Calculated properties

Calculations on a Br atom (bonded to Si of the surface) of reacted HfBr4 (split into Br3ClHf (with Cl from the slab, with no bond to the surface) and Br (on Si)) on Si(100)-(2×1), with one Cl on each dimer atom (coverage 0.85 per nm²) with HSE06 ΔSCF on r²SCAN+rVV10 geometries (remark: its lab check passed, but had no case like this; other products may be lower) yield an EB(Br 3d5/2) (adsorbate-free surface E_vac = 0, calibrated to one experimental line) of 74.68 eV.
Calculations on CH3C(CH)NC(CH3)(O)O* dissociation into CH3C(CH)N* and CH3C(O)O* on Cu(111) with rev-vdW-DF2 (remark: not checked against measurements) yield a ΔE_rxn (species adsorbed separately) of -0.70 eV.
With r²SCAN ΔSCF, we obtain for a Ga atom (with a share of the trapped electrons; neighbours O at 1.90, 1.92 and 1.93 Å; nearest metal Ga at 2.45 Å; 1.87 Å from the defect) at an O vacancy (charge 0; the missing O was bonded to 3 Ga; nearest metals Ga at 1.5 Å, Ga at 1.9 Å, Ga at 2.5 Å, Ga at 3.1 Å and Ga at 3.5 Å) in amorphous Ga-Zn oxide (Ga:Zn = 5:1) (remark: not checked against measurements; a learned potential made the glass) a Ga 2p core-level shift (CLS) from the mean Ga binding energy in the pristine film of -0.52 eV.
With DFT-PBEsol, we obtain for Si on Ge's site next to interstitial H in diamond-cubic Ge [Fd-3m] (at the measured lattice, charge -1, C3v symmetry) (remark: the cell may be too small) a length of the H–Si bond at the defect center in a supercell of 64 lattice sites with single-k-point sampling of 1.591 angstrom.
With r²SCAN-D4//PBE0-D3(BJ), we obtain for the gas-phase reaction TeFCl → TeCl + F (remark: spin-orbit coupling is treated only roughly) a bond dissociation energy at 298 K (as an enthalpy) of 344.1 kJ/mol.
Calculations on the isolated neutral K–Tc diatomic system (lowest-lying state found, measured from the free-atom dissociation limit) with scalar-relativistic PBE0 (remark: not checked against measurements) yield a two-body interaction energy at 0.25 Å separation of 8681.2 eV, a two-body interaction energy at 0.3 Å separation of 5756.5 eV, a two-body interaction energy at 0.35 Å separation of 3981.9 eV, a two-body interaction energy at 0.4 Å separation of 2757.6 eV, a two-body interaction energy at 0.45 Å separation of 1975.4 eV and a two-body interaction energy at 0.5 Å separation of 1457.1 eV.
With ωB97X-D3(BJ), we obtain for gaseous Ir(Me-amd)2 (name: bis(N,N'-dimethylacetamidinato)iridium) a shortest center-to-ligand Ir-N distance of 2.035 angstrom, a longest Ir(center)–N(ligand) distance of 2.041 angstrom, a smallest N–Ir–N valence angle of 63 deg and a ∠(N–Ir–N)_max of 180 deg.
Calculations on nickel monosilicide [#62] (isostructural with MnP, axes chosen so that b < a < c, pulled parallel to [100], only the axial stress nonzero) with DFT (r2SCAN) (remark: not well converged with the k-mesh, so an early peak may not be real; past the peak, where the crystal may have given way) yield a true axial stress σt under 4.4% tensile strain of 4.81 GPa.
Calculations on the removal of one surface atom as GaF3(g) on initially clean amorphous InGaZnO4 with 1.7 O atoms per nm² each replaced by 2 F (1.16 nm² surface cell) with r²SCAN+rVV10 (remark: not checked against measurements; an upper bound; one patch of a glass that a learned potential made) yield a removal energy of the most easily removed site found, with surface species providing any ligands of 5.24 eV.
Calculations on polar orthorhombic (Pca21) ZrO2 with Si on 3.12% of the cation sites and uncompensated vacancies on 1.56% of the O sites (stress-free, one quasi-random Zr31SiO63 cell, uniform polarization reversal through the tetragonal structure) with DFT (LDA) (remark: the same calculation in r2SCAN+rVV10 missed its lab check; real films switch at far lower fields) yield an intrinsic Ec from the steepest slope of the path (forward) of 10.6 MV/cm and an intrinsic Ec from the steepest slope of the path (backward) of 10.3 MV/cm.
Calculations on an inhibitor layer of phenol (bound by phenol → C6H5O* + ½ H2) on clean (110) surface of molybdenum (1.54 nm² supercell) with rev-vdW-DF2//r²SCAN+rVV10 (remark: r2SCAN+rVV10 missed its lab check on layers' densities and losses) yield a ΔE_rxn per added molecule, 0 → 0.7 nm⁻² of -3.04 eV, a ΔE_rxn per added molecule, 0.7 → 1.3 nm⁻² of -3.04 eV, a ΔE_rxn per added molecule, 1.3 → 2 nm⁻² of -3.61 eV and a ΔE_rxn per added molecule, 2 → 2.6 nm⁻² of -2.71 eV.
Calculations on wet-chemical oxidation of the Si-H bond in Si(OH)F2-H with aqueous PAA (peracetic acid) (reactants plus 3 explicit H2O, etchant conc. 1 M, multistep oxidative route) with ωB97M-V/SMD//B3LYP-D4 (remark: this method missed its lab check; in ωB97M-V/SMD it lies below a neighboring minimum, so is no barrier from that side) yield a Gibbs free energy change from the isolated reactants to the second transition state (hydrogen transfer) at 25 °C of 35.3 kJ/mol.